Q: What does r2SCAN+rVV10 give for Ba<sub>4</sub>SiAt<sub>4</sub> in C2/m, #12?
A: The NN Ba–Si separation is 3.21 Å and the NN Ba–At separation is 3.59 Å.

Task: estimate the r²SCAN result for Sc<sub>4</sub>Cu<sub>2</sub>GaAl in R-3m, #166.
Answer: NN Sc–Cu separation 2.75 Å, NN Sc–Ga separation 2.83 Å and NN Sc–Al separation 2.88 Å

Task: estimate the r²SCAN result for Li<sub>4</sub>VTe<sub>3</sub>O<sub>12</sub> in P2, #3.
Answer: NN Te–O separation 1.89 Å, NN Li–O separation 1.94 Å and NN V–O separation 1.94 Å

Q: What does r2SCAN+U give for RbMgPuCl<sub>6</sub> in P-31c, #163?
A: The NN Mg–Cl separation is 2.52 Å, the NN Pu–Cl separation is 2.74 Å and the NN Rb–Cl separation is 3.30 Å.

Q: What does r²SCAN give for TiPdPtCu in I-4m2, #119?
A: The NN Pd–Cu separation is 2.69 Å, the NN Ti–Pd separation is 2.69 Å and the NN Ti–Pt separation is 2.69 Å.

Q: What does r²SCAN give for TiIr8 in I4/mmm?
A: The NN Ir–Ir separation is 2.70 Å and the NN Ti–Ir separation is 2.70 Å.

Q: What does r2SCAN+U+rVV10 give for FrVI<sub>3</sub> in P6<sub>3</sub>/mmc, #194?
A: The NN V–I separation is 2.86 Å and the NN Fr–I separation is 4.08 Å.

Task: estimate the r²SCAN result for Sc2Ti2BiSb in I4mm.
Answer: NN Ti–Sb separation 2.91 Å, NN Sc–Sb separation 2.96 Å and NN Sc–Bi separation 2.98 Å